First-principles data

Sc4TaC3SBr (space group R3m) / r2SCAN / total magnetic moment per atom 0.0 Bohr magnetons per atom
PbGaF7 (space group P3121) / r2SCAN / crystallographic density Dx 4.90 g/cm3 / decomposition energy ΔEd (compound minus competing phases) 47 meV per atom / cohesive energy 3.70 eV atom⁻¹
TlIn6Al8IrO24 (space group P2/m) / r2SCANh / total magnetic moment per atom 0.0 Bohr magnetons per atom
BeAl2O4 (space group Pnma), neutral Al vacancy / r2SCAN / vacancy-induced Δμ_tot 3 Bohr magnetons
LaTh3C4 (space group Cm) / r2SCAN+rVV10 / formation energy from the elements -0.3 eV atom⁻¹
AcCuTe2 (space group R-3m) / HSE06 / theoretical Eg 2.5 eV
Nb20Co3Pt6Si (niobium cobalt platinum silicide) (space group Pm) / r2SCAN / largest site-resolved magnetic moment 1.53 Bohr magnetons / μ0M 0.00 T / absolute spin polarisation at the Fermi level 0.00 % / energy advantage of parallel spin alignment over the best alternative arrangement -14 meV per magnetic atom
Ta-W-Co-Pb compound TaWCoPb (space group I4/mmm) / r2SCAN (remark: the magnetic order is undecided) / largest site-resolved magnetic moment 1.31 Bohr magnetons / μ0M 0.00 T / absolute spin polarisation at the Fermi level 0.00 % / energy advantage of parallel spin alignment over the best alternative arrangement -4 meV per magnetic atom